Computed values

Crystal & Space group & System & Functional & Remark & Result \\
\hline
YAG (yttrium aluminium garnet) & #230 & Ga incorporated on the Y sublattice (GaY) & DD-RSH-CAM & this charge state isn't settled & distance from the Ga atom to its nearest neighbour, O (charge +3) 1.90 Å; displacement of the Ga atom from the lattice site (charge +3) 0.74 Å \\
rhombohedral lanthanum aluminium oxide & - & Ga incorporated on the La sublattice (GaLa) & DD-RSH-CAM & - & distance from the Ga atom to its nearest neighbour, O (charge +2) 2.00 Å; displacement of the Ga atom from the lattice site (charge +2) 0.74 Å; distance from the Ga atom to its nearest neighbour, O (charge 0) 1.92 Å; displacement of the Ga atom from the lattice site (charge 0) 0.79 Å; distance from the Ga atom to its nearest neighbour, O (charge -2) 2.65 Å; displacement of the Ga atom from the lattice site (charge -2) 0.01 Å \\